The reaction [C5H7O2]* + HfCpCl3 → Cl* + [C5H7O2]Hf(C5H5)Cl2* (HfCpCl3 = trichloro(cyclopentadienyl)hafnium) at a full inhibitor layer of acetylacetone (enol) (bound by Hacac + OH* → C5H7O2* + H2O; 3.3 per nm²) on amorphous HfO2 with 6.7 OH per nm² (1.19 nm² cell, gas at 10 Pa) was studied in transition-state theory on optB88-vdW//r2SCAN+rVV10 (remark: not checked against measurements; from a constrained structure, not a true saddle; in the adsorbed product the ligand only bridges to the surface; one patch of a glass that a learned potential made; the product can fall back, so it assumes a further step that takes 1 s; the true top may be higher; with estimated vibrations), where its log10 of the site-normalised net rate (s⁻¹) at 150 °C, parallel reactions not considered equals -10.4, its log10 of the site-normalised net rate (s⁻¹) at 250 °C, parallel reactions not considered equals -11.2 and its log10 of the site-normalised net rate (s⁻¹) at 350 °C, parallel reactions not considered equals -11.8.
The reaction [C4H9S]* + Mo(PhEt)2 → [C4H9S]Mo(PhEt)* + PhEt (Mo(PhEt)2 = bis(ethylbenzene)molybdenum) at a full inhibitor layer of butanethiol (bound by BuSH → C4H9S* + ½ H2; 6.1 per nm²) on clean (110) surface of tungsten (cell footprint 1.48 nm², gas pressure set to 10 Pa) was studied in transition-state theory on optB88-vdW//r2SCAN+rVV10 (remark: not checked against measurements; a structure isn't fully relaxed; from a constrained structure, not a true saddle; its electronic state is in doubt; the final products' energy is unknown; with estimated vibrations), where its log10 of the site-normalised net rate (s⁻¹) at 150 °C, parallel reactions not considered equals -109.9, its log10 of the site-normalised net rate (s⁻¹) at 250 °C, parallel reactions not considered equals -89.5 and its log10 of the site-normalised net rate (s⁻¹) at 350 °C, parallel reactions not considered equals -75.5.
The reaction O-[C3H9Si]* + Si(OH)(OtBu)3 → O-Si(OtBu)3* + [C3H9Si]OH (Si(OH)(OtBu)3 = tris(tert-butoxy)(hydroxy)silane) at a full inhibitor layer of (dimethylamino)trimethylsilane (bound by SiMe3(NMe2) + H* → SiC3H9* + C2H7N; 0.7 per nm²) on SiOCH model surface of methylated a-SiO2 (2.8 Si-CH3/nm², 1.4 OH/nm²) (cell footprint 1.45 nm², gas pressure set to 10 Pa) was studied in transition-state theory on ωB97M-V//r2SCAN+rVV10 (remark: not checked against measurements; a higher saddle may lie on the way; from a constrained structure, not a true saddle; one patch of a glass that a learned potential made; the slab may have a lower form; with estimated vibrations), where its log10 of the site-normalised net rate (s⁻¹) at 150 °C, parallel reactions not considered equals -29.9, its log10 of the site-normalised net rate (s⁻¹) at 250 °C, parallel reactions not considered equals -24.9 and its log10 of the site-normalised net rate (s⁻¹) at 350 °C, parallel reactions not considered equals -21.5.
Within transition-state theory on rev-vdW-DF2//r2SCAN+rVV10, the reaction AlHMe2 → C2H6Al* + H* (by C-H scission, on the surface's metal atoms; AlHMe2 = hydridodimethylaluminium) at a full inhibitor layer of aniline (bound by aniline → C6H6N* + ½ H2; 4.5 per nm²) on clean TiN(100) (cell footprint 1.78 nm², gas pressure set to 10 Pa) (remark: not checked against measurements; an unconfirmed saddle; assumes that the H is carried off; other bonds change too; with estimated vibrations) is found to have a log10 of the site-normalised net rate (s⁻¹) at 150 °C, parallel reactions not considered of -26.2, a log10 of the site-normalised net rate (s⁻¹) at 250 °C, parallel reactions not considered of -21.6 and a log10 of the site-normalised net rate (s⁻¹) at 350 °C, parallel reactions not considered of -18.5.